DFT results

At the MACE-MPA-0 (machine-learned potential) level, hexagonal Ca3Bi2Sb (calcium bismuth antimonide) in P6_3/mcm, No. 193 shows a C44 of 15.47 GPa, a ν (Hill average) of 0.267, a polycrystalline longitudinal sound velocity of 3.477 km/s, a v_t (polycrystal) of 1.960 km/s and a θ_D from elastic constants of 199.1 K.
According to HSE06, orthorhombic manganese aluminum germanide in Pnma, No. 62 has a theoretical lowest direct bandgap of 1.979 eV.
According to PBEsol, the orthorhombic Ta-Rh-Pt compound Ta6RhPt5(0 0 1) surface in Immm, No. 71 (film 5.9 angstroms in thickness) has a density of states within about 0.2 eV of the Fermi energy of 0.732 states/eV per atom.
At the HSE03 level, triclinic Nb5C2 (niobium carbide) in P-1, No. 2 shows a density of states within about 0.4 eV of the Fermi energy of 0.499 states/eV per atom.
According to r2SCAN, the monoclinic PtGeSb(0 1 0) surface in P2_1/c, No. 14 (film 12.9 angstroms in thickness) has a density of states within about 0.2 eV of the Fermi energy of 0.269 states/eV per atom.
According to PBEsol, the monoclinic Co-Cu-Al compound CoCu2Al(0 1 0) surface in C2/m, No. 12 (film 8.1 angstroms in thickness) has a density of states within about 0.2 eV of the Fermi energy of 0.666 states/eV per atom, a spin polarization around the Fermi energy of -27.12 % and a largest atomic spin magnetic moment of 1.383 μ_B.
According to SG4, substitutional gallium on the indium site in triclinic Hf-In compound Hf5In2 in P-1, No. 2 (substitution level 1/8) (remark: doubtful: it includes the strain energy of another functional's geometry) has a substitutional energy of -0.22 eV.
At the r²SCAN+SOC level, the hexagonal HfPo(11-20) surface in P6_3/mmc, No. 194 (film 9.3 angstroms in thickness) shows a density of states within about 0.4 eV of the Fermi energy of 0.565 states/eV per atom.
At the HSE12 level, the hexagonal barium nickelate(11-20) surface in P6_3mc, No. 186 (film 8.4 angstroms in thickness) shows a theoretical energy band gap of 2.89 eV.
At the PBEsol level, the tetragonal V-Mo-Au compound V2MoAu(1 1 0) surface in P4/mmm, No. 123 (film 4.4 angstroms in thickness) shows a density of states within about 0.2 eV of the Fermi energy of 1.284 states/eV per atom.
According to SevenNet-l3i5 (machine-learned potential), cubic AuZnGe (gold zinc germanide) in F-43m, No. 216 (remark: without LO-TO splitting) has a top zone-centre optical mode of 125 cm-1.
According to HSE12s, a neutral Y interstitial in MgY2S3 in P-3m1 (24-atom cell) has a density of states within about 0.4 eV of the Fermi energy of 0.327 states/eV per atom.